Calculated properties

PET-OMat-S (machine-learned potential) run on GdInN₂ (R3̄m, rhombohedral) finished: formation energy = -0.71 eV/atom
SevenNet-l3i5 (machine-learned potential) run on scheelite-type RbTcO4 (I41/a) finished: formation energy = -1.70 eV/atom